First-principles data

amorphous In-Ga-Zn-O (In:Ga:Zn = 10:1:1), In atom (bonded to 6 O; to 5 O without the defect; 2.72 Å from the defect) at interstitial H (charge -1; as a hydroxyl; nearest metals Ga at 2.4 Å, In at 2.6 Å, In at 2.7 Å, In at 2.7 Å and In at 3.2 Å)
functional: LAK on r2SCAN geometries
remark: such values missed their lab check, which had only other elements; a learned potential made the glass; metals trap two of the electrons, and in HSE06 such forms are almost never as stable as charge +1; includes a lasting rearrangement of the glass
C_Q(¹¹⁵In): 182 MHz

4H-silicon carbide, carbon vacancy neighboring an aluminum-on-silicon substitution, on the hexagonal site of C and the quasi-cubic site of Si, magnetic moment 0 μB at charge +1 and 1 μB at charge 0, metastable configuration at charge +1
functional: HISS + one-dimensional multiphonon theory with HSE06 coupling
remark: from an extrapolated curve; other routes probably dominate; such values missed their lab check badly, and real capture can be far faster
direct non-radiative multiphonon capture cross-section for electrons at 300 K, defect initially in charge state +1: 5.7e-17 cm²

MoSi2 (molybdenum disilicide) (space group No. 139), sulfur at an interstitial site, ground-state site, S next to 3 Si and 3 Mo, Si displaced from lattice positions, reference S2(g)
functional: r2SCAN
remark: not checked against measurements
solution energy without ZPE correction: 5.89 eV
E_sol (with ZPE): 5.95 eV

hydroxylated monoclinic HfO2(-111) with terminal and bridging OH densities of 2.3 and 2.3 nm⁻² respectively, band of the O-H stretch of hydrogen-bonded OH bonded to two Hf (one mode per cell) at the reacting site before the step OH* + MeSO3H → O3SMe* + H2O, supercell cross-section 1.3 nm²
functional: rev-vdW-DF2
average bond length for the stretching mode: 1.012 Å

near-interface oxygen vacancy at the Al2O3/In0.5Ga0.5As(001) interface with cation termination, 1.0 Å into the amorphous Al2O3 from interface 1, the upper cation-terminated (001) face of In0.5Ga0.5As against Al2O3, total charge +2, reaction: H in the O vacancy + H on a nearby anion → the vacancy + H2
functional: r2SCAN + transition-state theory with a kT/h prefactor
remark: one path at one site in one model; not checked against measurements
log₁₀ of the forward reaction rate (s⁻¹) including zero-point energy at 125 °C: 6.7
log₁₀ of the forward reaction rate (s⁻¹) including zero-point energy at 400 °C: 9.5
log10 of the ZPE-corrected reverse rate constant in s⁻¹ at 125 °C: 9.2
log10 of the ZPE-corrected reverse rate constant in s⁻¹ at 400 °C: 10.9

amorphous gallium-zinc oxide (1:5 Ga:Zn), Ga atom (bonded to 4 O; 2.98 Å from the defect) (the higher in coupling of 2 such) at interstitial H (charge -1; as H on metal; nearest metals Zn at 1.6 Å, Zn at 1.7 Å, Zn at 2.7 Å, Zn at 2.9 Å and Zn at 3.0 Å)
functional: r2SCAN
remark: such values missed their lab check; a learned potential made the glass; usually not the lowest form at this charge; includes a lasting rearrangement of the glass
⁷¹Ga quadrupolar coupling constant C_Q: 11.4 MHz
electric-field-gradient (EFG) asymmetry η: 0.84

interstitial Ir atom in porous organosilicate glass (SiCOH) with two methyls per three Si atoms, in charge state +1, EF = (E_VBM + E_CBM)/2, averaged over the most favourable site per cell
functional: HSE06 on r2SCAN geometries
remark: not checked against measurements; the glass is a bond-switching model
solution energy with a gas-phase Ir atom as reference: -2.53 eV

surface obtained by adding 9.1 O atoms per nm² to bare Cu(111), recoil ejection of O from the surface, outward normal impulse on the oxygen atom, bound to the surface via 4 copper neighbors and recessed 1.45 Å from the highest atom, recoil energy 7.426 eV, one trajectory in a 0.66 nm² cell at 0 K
functional: r2SCAN molecular dynamics
vertical rise Δz of O at 5.8 fs: 0.54 Å
vertical rise Δz of O at 12.15 fs: 1.07 Å
vertical rise Δz of O at 18.14 fs: 1.51 Å
vertical rise Δz of O at 26.28 fs: 2.05 Å
vertical rise Δz of O at 35.59 fs: 2.57 Å
vertical rise Δz of O at 46.14 fs: 3.07 Å

Sc (scandium) (space group No. 194), cleavage on the (11-20) plane, cleaved between atomic layers spaced 1.67 Å apart
functional: r2SCAN+rVV10 on r2SCAN geometries
remark: not checked against measurements
relaxed W_sep (1×1 cell, total for the two surfaces): 2.95 J m-2
rigid W_sep (both faces together, unrelaxed): 3.04 J m-2
rigid-block cohesive strength estimated at the separation of maximum traction in r2SCAN: 12.6 GPa

substitutional potassium on an zirconium site in a-Zr41Si11N48, site average
functional: RPBE on r2SCAN geometries
remark: not checked against measurements; a learned potential made the glass
substitution energy with bulk K and bulk Zr as reference states: 4.00 eV

gas-phase proton-transfer reaction NbCl5 + CH3SH → Nb(CH3S)Cl4 + HCl
functional: ωB97M-V//ωB97X-D3(BJ)
remark: this method missed its lab check on transition metals' reaction enthalpies
heat of reaction ΔH at 298 K: 10.7 kJ/mol
ΔrG(100 °C, 1 bar): 16.2 kJ/mol
ΔrG(200 °C, 1 bar): 17.6 kJ/mol
ΔrG(300 °C, 1 bar): 18.9 kJ/mol
ΔrG(400 °C, 1 bar): 20.1 kJ/mol

interstitial O near the interface of amorphous HfO2 on amorphous InGaZn4O7, 0.5 Å into the amorphous InGaZn4O7 from interface 1, bonded to 2 O at charge +2, bonded to 2 Hf + 1 Zn at charge -2
functional: HSE06
remark: one site in one model; a metastable level; the glass itself may hold the carrier; the defect moves or rebonds away from this site; its depth differs with its charge; this method missed its lab check
thermodynamic charge-state transition energy (+1/0) measured from the valence band top of amorphous InGaZn4O7: 0.40 eV
depth of the (+1/0) defect level below the conduction band edge of amorphous InGaZn4O7: 2.07 eV
thermodynamic charge-state transition energy (+1/0) measured from the valence band top of amorphous HfO2: 0.14 eV
depth of the (+1/0) defect level below the conduction band edge of amorphous HfO2: 5.41 eV

Al(Me-amd)(C2H5) adsorbed on Al-terminated Ni2Al3(10-11), Me-amd: N,N'-dimethylacetamidinate
functional: RPBE//rev-vdW-DF2
remark: the same calculation in rev-vdW-DF2 missed its lab check
formation energy taking Al(s), CH4(g), NH3(g) and H2(g) as the reference states: 5.17 eV

HfSiO4 (space group I41/amd), Al on Si's site next to Al on Si's site, charge 0, atom: Al with 4 O at 1.70 to 1.86 Å, part of the defect
functional: r2SCAN ΔSCF
remark: such values missed their lab check, which had only other elements
Al 2p core-level binding energy shift relative to substitutional Al on the Si site in charge state -1: 1.04 eV
initial-state Al 2p binding-energy shift with respect to the Al_Si defect with charge -1: 1.03 eV
final-state screening term in ΔEB(Al 2p) relative to Al_Si(q = -1): 0.01 eV

polar orthorhombic (Pca21) HfO2 with Al on 6.25% of the cation sites and Nb on 6.25% of the cation sites, (001) layer under equibiaxial strain of -2%, one Hf28Al2Nb2O64 special quasi-random cell, domain-wall-free polarization reversal through the tetragonal phase
functional: HSE06 on r2SCAN+rVV10 geometries
remark: not checked against measurements; the tetragonal structure is distorted
energy barrier to polarisation reversal, ΔEb: 71.9 meV per formula unit

GaP (gallium phosphide), zinc-on-gallium substitution neighboring an oxygen-on-phosphorus substitution, lowest-energy configuration for each charge state
functional: r2SCAN
remark: the pair may not be bound; not checked against measurements
ΔV_rel (q = -2, EF = EV): -14.9 Å³
V_rel (q = -2, EF = CBM): -8.7 Å³
min. slope of formation energy vs. (001) biaxial tensile strain across orientational variants of the defect, q = -2, EF = VBM: 40 meV/%
upper bound over defect orientations of the formation energy change per unit tensile biaxial strain in the (001) plane, charge -2, Fermi level at VBM: 182 meV/%
strain derivative of the defect formation energy for uniaxial stress along [110] (tensile strain positive), charge state -2, EF at the VBM, minimum over defect orientations: -43 meV/%
max. dE_f/dε over orientations (uniaxial stress ∥ [110], tensile ε > 0, q = -2, EF = E_VBM): 90 meV/%

the reaction Ni(CH2CHCH2)* + O* → Ni* + CH2CHCH2O* on Ni(111)
functional: rev-vdW-DF2
remark: this method missed its lab check; only an estimate, as no saddle converged
Ea relative to separately adsorbed reactants: 1.52 eV

hydroxylated α-Al2O3(0001), with 15.3 bridging OH per nm², band of the Al-O stretch of OH bonded to two Al (2 modes per cell) at the reacting site after the step O-SiMe3* + ZnEt2 → O-ZnEt* + SiMe3Et (earlier: SiMe3(NMe2) binds at O-H and loses NMe2 as HNMe2), 1.4 nm² cell
functional: rev-vdW-DF2
remark: not checked against measurements; the product may have lower forms; less sure, as it couples to atoms that were held
surface-normal component of the infrared intensity per cell: 36 km/mol

HfZrO4 (space group Pc), C on O's site next to Sc on Hf's site, polar orthorhombic phase, Hf and Zr in alternate (001) planes, charge 0, spin 1/2, on the O site with 2 Hf and 1 Zr at a mean 2.11 Å, about C1 symmetry, nucleus: Zr with 6 O at 2.04 to 2.34 Å and 1 C at 2.36 Å, 2.36 Å from the atom with the most spin
functional: PBEsol on HSE06 geometries
remark: this charge is never the stable one; the isotropic part is numerically unsure by about 3 MHz; the isotropic part lacks core polarization
⁹¹Zr Fermi contact term A_iso: -76.4 MHz

Al–Br bond cleavage in surface-bound Al(CH3CH(CH2)CH3)2Br, giving adsorbed Al(CH3CH(CH2)CH3)2 and adsorbed Br, on Al-terminated D023 ZrAl3(110)
functional: harmonic transition-state theory on optB88-vdW//rev-vdW-DF2
remark: the same calculation in rev-vdW-DF2 missed its lab check on barriers; a lower path, on which other bonds change too, may exist
log10 of the forward rate constant in s⁻¹ at 200 °C: 10.7
log10 of the forward rate constant in s⁻¹ at 300 °C: 11.0
log10 of the forward rate constant in s⁻¹ at 400 °C: 11.2
300 °C reverse rate constant per site at unit coverages, log10(k/s⁻¹): 9.3
log10 of the reaction probability per incident gas molecule at 300 °C: 0.0

reaction 3 HfBr4(g) + 9/2 (CH3)2NNH2(g) → Hf3N4(s) + 9/2 CH3NCH2(g) + 12 HBr(g) + 1/2 NH3(g)
functional: RPBE//rev-vdW-DF2
remark: this method missed its lab check, putting depositions too far uphill
electronic reaction energy ΔEr: 7.95 eV
ΔG at 200 °C with each gas at 1 bar: 0.13 eV
ΔG at 300 °C with each gas at 1 bar: -1.13 eV
ΔG at 400 °C with each gas at 1 bar: -2.40 eV

the gas-phase protolysis B(CH3)3 + HI → BI(CH3)2 + CH4
functional: r2SCAN-D4//ωB97X-D3(BJ)
remark: the same calculation in ωB97M-V missed its lab check on activation energies
activation enthalpy ΔH‡ at 298 K for the singlet pathway from isolated reactants: 46.5 kJ/mol

gas-phase silylation TS for Ti(CH3)Cl3 + SiH2Cl2 → Ti(SiHCl2)(CH3)Cl2 + HCl, singlet reaction channel
functional: ωB97X-D3(BJ)
r(Ti–Cl) for the bond being broken: 2.47 Å
MBO(Ti–Cl) for the breaking bond: 0.60
r(H–Si) for the bond being broken: 2.02 Å
MBO(H–Si) for the breaking bond: 0.13
length of the forming Ti–Si bond: 2.60 Å
Mayer bond index for the forming Ti-Si bond: 0.75

cubic strontium titanate (space group No. 221), iridium-on-titanium substitution
functional: HSE06
remark: not converged with the cell's size; spin-orbit coupling matters here, and is left out; less sure for a partly filled d or f shell; the host's gap is unsure
(2+/3+) triple donor level above the valence band: 0.34 eV
(2+/3+) triple donor level below the conduction band: 2.99 eV

adsorbed SiHCl2 on Si-terminated CoSi2(111) carrying 5.4 pre-adsorbed Co per nm², cell cross-section 1.12 nm^2
functional: optB88-vdW//rev-vdW-DF2
remark: the same calculation in rev-vdW-DF2 missed its lab check on clean surfaces
formation energy relative to HCl(g), SiH4(g) and H2(g): -3.69 eV
change in adsorbate binding energy from the clean surface (positive = weakened, negative = strengthened): -1.04 eV

bare RuAl(110) surface, O atom (bonded to C; O-C 1.18 Å; one of 2 alike) of intact adsorbed dicobalt hexacarbonyl tert-butylacetylene, coverage 1.00 × 10¹⁴ cm⁻²
functional: RPBE ΔSCF on r2SCAN+rVV10 geometries
remark: its lab check passed, but had no case like this; partly dissociated, with a bond stretched by over 18%; at best metastable, as a reacted form is lower
O 1s core-level binding energy (CLBE, Fermi-level reference, aligned to one measured peak): 530.76 eV

clean β-Ga2O3(010) surface, etch step CH3F(g) → CH3 (on 1 O) + F (on 2 Ga), with the surface's Ga-O parted (CH3F breaking its C-F bond), supercell cross-section 1.37 nm²
functional: r2SCAN+rVV10
remark: the surface is metastable, as it has a lower form
vibrational zero-point correction to ΔE‡ with respect to the pre-reaction adsorption complex: -0.08 eV
zero-point energy correction to the TS energy with respect to the isolated reactants: -0.03 eV
ZPE(adsorbed reactant state) − ZPE(separated reactants): 0.05 eV
ΔE_ZPE for forming the product from the separated reactants: 0.07 eV

MgO (magnesium oxide), copper-on-magnesium substitution, M_tot = 2 μ_B at q = +1, M_tot = 1 μ_B at q = 0
functional: DD-r2SCAN
ΔQ in the one-dimensional configuration coordinate diagram (+1/0): 1.34 amu^½ Å
largest single-atom relaxation between charge states +1 and 0: 0.15 Å

amorphous Zr2Al2O7 with one added Co atom, in charge state +2, mean value across supercells
functional: PBEsol on r2SCAN geometries
remark: not checked against measurements; a learned potential made the glass; an electronic state is unsure
energy barrier to migrate 10 Å from the most stable site: 2.42 eV

the aqueous oxidation of the Ge-Ge bond of Ge(GeH3)2(OH)-GeH3 (a cluster model of germanium) by H2O2 with NH3, 3 further explicit waters, etchant at 1 mol/L, its parts already together, multistep oxidation
functional: LC-ωPBE-D3(BJ)/SMD//B3LYP-D4
remark: this method missed its lab check; the change with temperature is unreliable; ωB97M-V's barriers for Ge and SiGe are far above those from measured etch rates
log10 of the Eyring rate constant per bond (s⁻¹) at 80 °C and 1 M preassociated etchant: -7.8

formation of [Cr(H3SiO4)2(H2O)4]⁺ from [Cr(H3SiO4)(H2O)5]²⁺ and H3SiO4⁻ with release of H2O in aqueous solution, ligand, in any protonation state: silicate
functional: ωB97M-V/SMD//B3LYP-D4 with no outer waters
remark: this method missed its lab check; the method's mean absolute error on like measurements is 9.3 log units
log10 of the complex formation constant at 25 °C: 18.1
standard molar Gibbs energy of reaction at 25 °C: -103.2 kJ/mol

Si0.5Ge0.5(100)-(2×1), with one H on each dimer atom, etch step (*Ge)(*Si)(*SiH)GeH + HF(g) → (*Ge)(*SiH)GeHF + *SiH (HF breaking the Ge-Si back bond), at the Ge that starts bonded to H at 1.54, Si at 2.40, Si at 2.46 and Ge at 2.44 Å, whose 2.40 Å bond breaks, 1.22 nm² cell
functional: HSE06-D3(BJ)//r2SCAN+rVV10
remark: r2SCAN+rVV10 missed its lab check on barriers; one random arrangement of the alloy
energy barrier from the adsorbed reactants to the transition state: 2.00 eV
saddle-point energy relative to the separated-reactant asymptote: 1.80 eV
backward barrier: 1.39 eV
overall activation energy (maximum energy increase from any state to any subsequent state): 2.00 eV